## cadmium beryllium telluride (Cd3BeTe4) (P-43m), (1 0 0) slab, terminated by half a layer of Cd over 2 Te, from the bulk band edges
HSE06 results
ionization energy: 5.4 eV